{"formula": "CoPb", "sg": "No. 12", "case": "lattice fixed to that of CoSn", "xc": "HSE12", "calculated energy gap [eV]": 0.00}
{"formula": "lead tetroxide (Pb3O4)", "sg": "No. 55", "case": "biaxially strained by +0.5% in the (001) plane", "xc": "r2SCAN meta-GGA", "electron effective mass [m0]": 0.55}
{"formula": "orthorhombic copper metagermanate", "xc": "PBEsol+DMFT", "largest long-lived d-shell local moment in the paramagnetic state [Bohr magnetons]": 0.864, "largest instantaneous d-electron local moment [Bohr magnetons]": 0.942}
{"formula": "C12H12CrO6", "sg": "No. 146", "xc": "HSE06+D3(BJ)", "remark": "doubtful: the result may have an error that comes from the set-up or the analysis", "electron effective mass [m0]": 3.93}